Calculated properties

formula, symmetry, theory, remark, formation energy [eV/atom]
CdThF6, Fm-3m, r²SCAN, -, -3.60
SrCaTi2N4, No. 99, PBEsol, -, -1.50
BaCuGaSn2, No. 107, PBEsol, -, -0.47
Pd2InGa, Fm-3m, PBEsol, -, -0.53
lanthanum oxyiodide, No. 129, r2SCAN+D4, doubtful: it includes the strain energy of another functional's geometry, -3.27
AgPt7Ge2, No. 8, SCAN+rVV10, -, -0.25
Ti2VC3, P4/mmm, OFR2, doubtful: it includes the strain energy of another functional's geometry, -0.89
Zr3N2S, No. 194, MACE-MPA-0 (machine-learned potential), -, -1.67
BaAg4As2, No. 166, r2SCAN+rVV10, doubtful: it includes the strain energy of another functional's geometry, -0.40
ZnYAl4, Immm, r2SCAN+rVV10, doubtful: it includes the strain energy of another functional's geometry, -0.20
Pb3SnS4, P4/mmm, vdW-DF, -, -0.74
Sr4PBiO, No. 107, r2SCAN+D3(BJ)-ATM, -, -1.78
VSn, P213, vdW-DF3-opt2, -, 0.10
V3S2, No. 139, vdW-DF2, -, -0.71
Pd4Al3, No. 71, r²SCAN, -, -0.74
TlInS2, R3m, PBEsol, -, -0.54